Computed values

At the LAK on r2SCAN geometries level, a Zn atom (bonded to 4 O; 3.96 Å from the defect) at an O vacancy holding one H (charge +1; as H on metal; the missing O was bonded to 1 Ga and 3 Zn; nearest metals Zn at 2.0 Å, Zn at 2.0 Å, Ga at 2.1 Å, Zn at 2.1 Å and Ga at 3.2 Å) in amorphous Ga-Zn-O with Ga:Zn = 1:1 (remark: such values missed their lab check; a learned potential made the glass) shows a quadrupole coupling C_Q of ⁶⁷Zn of -17.2 MHz. At the harmonic transition-state theory on RPBE//rev-vdW-DF2 level, decomposition of surface-bound cyclo[CH(SiI)CHCHCHCH] to surface cyclopentadienyl and surface SiI on Mo5Si3(110) terminated by Si (remark: a bond is so stretched that an adsorbate may be little more than its pieces; the barrier may be far too high, as the path may not begin at the reactant's lowest pose) shows a log10 of the forward rate constant in s⁻¹ (200 °C) of 9.7, a log10 of the forward rate constant in s⁻¹ (300 °C) of 10.5 and a log10 of the forward rate constant in s⁻¹ (400 °C) of 11.0. According to optB88-vdW//rev-vdW-DF2, the dissociation of adsorbed RhCl(CO)2 into adsorbed RhCl(CO) and CO on the Al/Rh-terminated RhAl(110) surface bearing 5.9 CH3 per nm² (supercell area of 1.01 nm²) (remark: the same calculation in rev-vdW-DF2 missed its lab check on clean surfaces' barriers; any barrier to entering the layer is left out) has an energy of the transition state relative to the gas-phase reactant of -2.29 eV. At the ωB97M-V//ωB97X-D3(BJ) level, gas-phase electron-impact dissociative ionization of WF6(THF) to WF5(THF)⁺ + F, with 2 electrons outgoing (thf: tetrahydrofuran) (remark: not checked against measurements) shows a thermochemical threshold energy at 0 K of 11.46 eV.